- TiMoPt4Ag2 (space group P-4m2), at the lattice parameters of TiMoCo4Ag2: HSE06 hybrid DFT electronic density of states near the Fermi level (within about 0.2 eV) 0.545 states/eV per atom
- Heusler FeCo2Ge (space group Fm-3m), under biaxial strain of -2% in the (110) plane: DFT (PBEsol) (remark: doubtful: the average over energy may be far from the value at the Fermi level itself, and can even change the other way) electronic density of states near the Fermi level (within about 0.2 eV) 1.099 states/eV per atom
- ordered GaTe0.5S0.5 (space group P4/mmm), at p = 4 GPa: DFT (PBEsol) electronic density of states near the Fermi level (within about 0.2 eV) 0.330 states/eV per atom, Fermi-surface average of v_F 9.163 10⁵ m/s
- Ag3Cl5 (space group C2/m): DFT (PBEsol) electronic density of states near the Fermi level (within about 0.2 eV) 0.296 states/eV per atom
- HfTaC2 (space group R-3m), under biaxial strain of -3% in the (10-10) plane: r2SCAN meta-GGA electronic density of states near the Fermi level (within about 0.2 eV) 0.249 states/eV per atom, Fermi-surface average of v_F 7.967 10⁵ m/s, mean in-plane stress σ_∥ (positive = tensile) -21.88 GPa
- Rh2Al3 (space group P-3m1): DFT (PBEsol) electronic density of states near the Fermi level (within about 0.2 eV) 0.569 states/eV per atom, modulus of rigidity (Hill average) 57.76 GPa, Young's modulus (Voigt–Reuss–Hill average) 154.7 GPa, elastic stiffness constant C11 243.7 GPa, elastic stiffness constant C12 116.7 GPa, elastic stiffness constant C13 108.6 GPa
- CaCrO2 (space group P4/mmm), at the lattice parameters of CaCuO2: r2SCAN meta-GGA electronic density of states near the Fermi level (within about 0.2 eV) 0.469 states/eV per atom, Fermi-surface average of v_F 2.669 10⁵ m/s, degree of spin polarisation around E_F 71.79 %, maximum atom-resolved spin moment 2.855 Bohr magnetons
- Ta2Co3NiSi4 (space group C222), on the lattice of Hf2Co3NiSi4: DFT (PBEsol) electronic density of states near the Fermi level (within about 0.2 eV) 0.769 states/eV per atom, modulus of rigidity (Hill average) 83.58 GPa, Young's modulus (Voigt–Reuss–Hill average) 218.0 GPa, isotropic Poisson ratio (VRH) 0.304, speed of sound (longitudinal, polycrystalline) 5.730 km/s, transverse wave speed c_T in a polycrystalline solid 3.041 km/s
- Nb5Au (space group C2/m): r²SCAN+SOC electronic density of states near the Fermi level (within about 0.2 eV) 0.893 states/eV per atom
- Fe3Co3Pt2 (space group P4mm): SCAN+rVV10 electronic density of states near the Fermi level (within about 0.2 eV) 0.487 states/eV per atom, degree of spin polarisation around E_F -37.91 %, maximum atom-resolved spin moment 3.111 Bohr magnetons
- In2CAt2 (space group P-3m1): r²SCAN+D3(BJ) electronic density of states near the Fermi level (within about 0.2 eV) 0.310 states/eV per atom
- CuPb5 (space group P4/mmm): DFT (PBEsol) electronic density of states near the Fermi level (within about 0.2 eV) 0.430 states/eV per atom